TiZrPb<sub>2</sub>O<sub>6</sub> (#160), silver atom occupying a titanium lattice site; DD-RSH-CAM; d<sub>min</sub>(Ag–O), q = -1 2.10 angstrom; displacement of Ag from the lattice site in charge state -1 0.10 angstrom; d<sub>min</sub>(Ag–O), q = -2 2.10 angstrom; displacement of Ag from the lattice site in charge state -2 0.02 angstrom; d<sub>min</sub>(Ag–O), q = -3 2.12 angstrom; displacement of Ag from the lattice site in charge state -3 0.55 angstrom
tetragonal TiBaO<sub>3</sub>, silver interstitial; DD-RSH-CAM (remark: the perfect host is probably unstable at 0 K); d<sub>min</sub>(Ag–O), q = +3 1.95 angstrom; d<sub>min</sub>(Ag–O), q = +2 2.07 angstrom; d<sub>min</sub>(Ag–O), q = +1 2.17 angstrom
HfZrO4 (P21), interstitial Ag, an ordered alloy; DD-RSH-CAM (remark: the guest may have taken a host atom's site; this charge state isn't settled); d<sub>min</sub>(Ag–O), q = -3 2.32 angstrom
ceria (CeO2) (Fm-3m), interstitial Ag; DD-RSH-CAM (remark: this charge state isn't settled); d<sub>min</sub>(Ag–O), q = +3 2.01 angstrom; d<sub>min</sub>(Ag–O), q = +2 2.15 angstrom; d<sub>min</sub>(Ag–O), q = +1 2.41 angstrom; d<sub>min</sub>(Ag–O), q = 0 2.42 angstrom; d<sub>min</sub>(Ag–O), q = -1 2.43 angstrom